[DFT (PBEsol)] Sc2AlInN4 in Pm: electron effective mass = 0.33 m_e
[r2SCAN+rVV10] Ge2Bi3SbTe8 in Pm: electron effective mass = 0.12 m_e
[r2SCAN meta-GGA] Cd2SnS4 in I-4: electron effective mass = 0.22 m_e
[DFT (PBEsol)] Cu4ScInAl2S4Se4 in C2: electron effective mass = 0.16 m_e
[MS1] ZrSnPtSe6 in Cm: electron effective mass = 0.76 m_e
[DFT (PBEsol)] Be2GeSiP4 in I-4: electron effective mass = 0.32 m_e
[mBJ] Zn3Cd5SeTe7 in Pmm2: electron effective mass = 0.15 m_e
[SCAN+rVV10] Cd5SSe4 in I-4m2: electron effective mass = 0.09 m_e
[r2SCAN+rVV10] LiLuSeS in P1 (remark: doubtful): electron effective mass = 0.42 m_e
[r2SCAN meta-GGA] CsMgTlCl6 in P312: electron effective mass = 1.20 m_e
[HLE16] Sc4Si3GeO14 in P1: electron effective mass = 4.49 m_e
[HISS] Cd3Zn2Te5 in I-4m2: electron effective mass = 0.12 m_e